Simulation summary

formula & space group & system & functional & result \\
\hline
GaBAs$_{2}$ & R3m & - & PET-OMAD-S (machine-learned potential) & lowest Γ-point phonon frequency excluding acoustic modes (imaginary reported as negative) 76.95 1/cm \\
ordered Cd$_{0.5}$Zn$_{0.5}$Te & R3m & - & PET-OMAD-S (machine-learned potential) & lowest Γ-point phonon frequency excluding acoustic modes (imaginary reported as negative) 36.34 1/cm \\
cubic perovskite BaMoO3 & Pm-3m & at 2 GPa & GGA-PBE & lowest Γ-point phonon frequency excluding acoustic modes (imaginary reported as negative) 142.2 1/cm \\
GaAlPSb & Pmm2 & - & SevenNet-0 (machine-learned potential) & lowest Γ-point phonon frequency excluding acoustic modes (imaginary reported as negative) 82.43 1/cm \\
Ta2CS & R-3m & -3.6% biaxial strain in the (10-10) plane & GGA-PBEsol & lowest Γ-point phonon frequency excluding acoustic modes (imaginary reported as negative) 159.5 1/cm \\
ordered Cs$_{0.5}$K$_{0.5}$Br$_{0.5}$I$_{0.5}$ & P4mm & under biaxial strain of +1% in the (100) plane & GGA-PBEsol & lowest Γ-point phonon frequency excluding acoustic modes (imaginary reported as negative) 24.35 1/cm; direction-averaged optical dielectric constant 2.704; mean long-wavelength refractive index 1.644 \\
AlFe$_{2}$Cr & Fm$\bar{3}$m & - & PET-OMat-S (machine-learned potential) & lowest Γ-point phonon frequency excluding acoustic modes (imaginary reported as negative) 211.7 1/cm \\
Mn$_{2}$Y$_{2}$N$_{3}$Cl$_{3}$ & P$\bar{6}$m2 & - & PET-OMat-S (machine-learned potential) & lowest Γ-point phonon frequency excluding acoustic modes (imaginary reported as negative) 35.74 1/cm \\
HgPt$_{3}$ & Pm$\bar{3}$m & under biaxial strain of -0.8% in the (111) plane & PET-OMAD-S (machine-learned potential) & lowest Γ-point phonon frequency excluding acoustic modes (imaginary reported as negative) 103.8 1/cm \\
SnCdO$_{2}$ & P4mm & - & rev-vdW-DF2 & lowest Γ-point phonon frequency excluding acoustic modes (imaginary reported as negative) 111.5 1/cm \\
HfAl$_{2}$SnO$_{6}$ & P4/mmm & - & MACE-MPA-0 (machine-learned potential) & lowest Γ-point phonon frequency excluding acoustic modes (imaginary reported as negative) -177.4 1/cm \\
ordered In$_{0.5}$Ga$_{0.5}$P & P3m1 & (0001) in-plane biaxial strain of +1.6%, no out-of-plane cell relaxation & PET-OMat-S (machine-learned potential) & lowest Γ-point phonon frequency excluding acoustic modes (imaginary reported as negative) 62.55 1/cm \\
CuCoV$_{2}$Sc$_{2}$ & P4/mmm & - & PET-OMat-S (machine-learned potential) & lowest Γ-point phonon frequency excluding acoustic modes (imaginary reported as negative) 90.26 1/cm \\
trigonal Te & P3121 & +0.5% biaxial strain in the (0001) plane & GGA-PBE & lowest Γ-point phonon frequency excluding acoustic modes (imaginary reported as negative) 82.10 1/cm \\
ZnCoSiO$_{4}$ & Imma & - & PET-OMat-S (machine-learned potential) & lowest Γ-point phonon frequency excluding acoustic modes (imaginary reported as negative) 94.82 1/cm \\
Al$_{3}$YIn$_{2}$N$_{6}$ & Cm & - & SevenNet-0 (machine-learned potential) & lowest Γ-point phonon frequency excluding acoustic modes (imaginary reported as negative) 85.96 1/cm \\